Crystal	Case	Functional	Remark	Result
free-standing (010) slab of polar orthorhombic (Pca21) ZrO2 with 6 cation layers	polar along c, peroxide formed by adding 1 O to each face of the 27 Å² cell	r2SCAN+rVV10	not checked against measurements	mean bond length in cation layer 1 (counted from the surface, mean of both faces) 2.134 Å; mean bond length in cation layer 2 (counted from the surface, mean of both faces) 2.125 Å; mean bond length in cation layer 3 (counted from the surface, mean of both faces) 2.148 Å
a free-standing (011) film of 8 cation layers cut from polar orthorhombic (Pca21) HfO2	polar axis c, with 3 H2O taken up on each face per 37 Å² cell	r2SCAN+rVV10	not checked against measurements	mean bond length in cation layer 1 (counted from the polarization's positive face) 2.117 Å; mean bond length in cation layer 2 (counted from the polarization's positive face) 2.127 Å; mean bond length in cation layer 3 (counted from the polarization's positive face) 2.121 Å; mean bond length in cation layer 4 (counted from the polarization's positive face) 2.118 Å; mean bond length in cation layer 5 (counted from the polarization's positive face) 2.116 Å; mean bond length in cation layer 6 (counted from the polarization's positive face) 2.123 Å
free-standing Hf0.5Zr0.5O2 slab (parent phase: monoclinic P21/c, orientation: (-101), cation layers: 8)	alternating Hf/Zr planes, under -1.5% in-plane biaxial strain, no adsorbates	r2SCAN+rVV10	not checked against measurements	mean bond length in cation layer 1 (counted from the surface, mean of both faces) 2.082 Å; mean bond length in cation layer 2 (counted from the surface, mean of both faces) 2.127 Å; mean bond length in cation layer 3 (counted from the surface, mean of both faces) 2.128 Å; mean bond length in cation layer 4 (counted from the surface, mean of both faces) 2.125 Å
a free-standing (-201) film of 6 cation layers cut from β (C2/m) Ga2O3	indexed on a 12.2 × 3.0 × 5.8 Å cell, 2×1 cell, with 2 H2O taken up on each face per 45 Å² cell	r2SCAN+rVV10	not checked against measurements	mean bond length in cation layer 1 (counted from the surface, mean of both faces) 1.926 Å; mean bond length in cation layer 2 (counted from the surface, mean of both faces) 1.922 Å; mean bond length in cation layer 3 (counted from the surface, mean of both faces) 1.932 Å
a free-standing (110) film of 3 cation layers cut from α-PbO2-type (Pbcn) SnO2	indexed on a 4.7 × 5.7 × 5.2 Å cell, bare	r2SCAN+rVV10	not checked against measurements	mean bond length in cation layer 1 (counted from the surface, mean of both faces) 2.046 Å; mean bond length in cation layer 2 (counted from the surface, mean of both faces) 2.057 Å
(100)-cut slab of θ-Al2O3 (C2/m) with 6 cationic layers and vacuum on both sides	Miller indices referred to a 11.8 × 2.9 × 5.6 Å cell, under -2% biaxial strain, clean surfaces	r2SCAN+rVV10	not checked against measurements	mean bond length in cation layer 1 (counted from the surface, mean of both faces) 1.824 Å; mean bond length in cation layer 2 (counted from the surface, mean of both faces) 1.836 Å; mean bond length in cation layer 3 (counted from the surface, mean of both faces) 1.839 Å
a free-standing (100) film of 6 cation layers cut from brookite (Pbca) TiO2	indexed on a 9.2 × 5.4 × 5.1 Å cell, with 3 H2O taken up on each face per 28 Å² cell	r2SCAN+rVV10	not checked against measurements	mean bond length in cation layer 1 (counted from the surface, mean of both faces) 1.920 Å; mean bond length in cation layer 2 (counted from the surface, mean of both faces) 1.944 Å; mean bond length in cation layer 3 (counted from the surface, mean of both faces) 1.944 Å
a free-standing (100) film of 8 cation layers cut from rock salt (Fm-3m) GaN	bare	r2SCAN+rVV10	not checked against measurements	mean bond length in cation layer 1 (counted from the surface, mean of both faces) 2.100 Å; mean bond length in cation layer 2 (counted from the surface, mean of both faces) 2.110 Å; mean bond length in cation layer 3 (counted from the surface, mean of both faces) 2.107 Å; mean bond length in cation layer 4 (counted from the surface, mean of both faces) 2.108 Å